KZn4AsP2 in R-3m, no. 166, evaluated at temperature T = 300 K by r²SCAN => lattice thermal conductivity along the a axis within a single 100 nm grain 1.8 W/(m·K), lattice contribution to the thermal conductivity along b within one grain of size 100 nm 1.8 W/(m·K), grain-interior phonon thermal conductivity parallel to c at 100 nm grain size 0.52 W/(m·K)
CdIn$_2$Se$_4$ in I$\bar{4}$2m, positive charge carriers (holes) by r2SCAN + spin-orbit coupling => S at carrier concentration 1e+18 cm⁻³ and T = 600 K 617 uV/K, S at carrier concentration 1e+19 cm⁻³ and T = 600 K 422 uV/K, S at carrier concentration 1e+20 cm⁻³ and T = 600 K 243 uV/K, S at carrier concentration 1e+21 cm⁻³ and T = 600 K 107 uV/K
In$_7$S$_{10}$ in R32 by r2SCAN+rVV10 => isochoric specific heat capacity (298 K) 0.344 J/g·K
AgPdF6 in Cc by r2SCAN and HSE06 (remark: signs depend on the cell's orientation) => piezoelectric modulus e$_{11}$ -0.25 C m⁻², piezoelectric modulus e$_{12}$ -0.20 C m⁻², piezoelectric modulus e$_{13}$ -0.25 C m⁻², piezoelectric modulus e$_{15}$ -0.12 C m⁻², piezoelectric modulus e$_{24}$ -0.19 C m⁻², piezoelectric modulus e$_{26}$ 0.41 C m⁻²
Ca6Sn2NH in Fm-3m by r²SCAN => Ca RMS displacement per axis at 298 K 0.110 Å, Sn RMS displacement per axis at 298 K 0.094 Å, N RMS displacement per axis at 298 K 0.085 Å, H RMS displacement per axis at 298 K 0.164 Å
HfZrRh$_2$Sb$_2$ in R3m, temperature: 300 K by r²SCAN => lattice thermal conductivity along the a axis within a single 100 nm grain 8.5 W/(m·K), lattice contribution to the thermal conductivity along b within one grain of size 100 nm 8.5 W/(m·K), grain-interior phonon thermal conductivity parallel to c at 100 nm grain size 7.6 W/(m·K)
CsCrP2O7 in P21/c, at 300 K by r2SCAN+U => phonon thermal conductivity along the a axis 1.6 W/(m·K), LTC along the b-axis 1.6 W/(m·K), LTC along the c-axis 1.8 W/(m·K)
Mg$_2$Si$_2$As$_3$P in C2, free carriers (electrons) by r2SCAN + spin-orbit coupling => S at carrier concentration 1e+18 cm⁻³ and T = 900 K -543 uV/K, S at carrier concentration 1e+19 cm⁻³ and T = 900 K -349 uV/K, S at carrier concentration 1e+20 cm⁻³ and T = 900 K -187 uV/K, S at carrier concentration 1e+21 cm⁻³ and T = 900 K -89 uV/K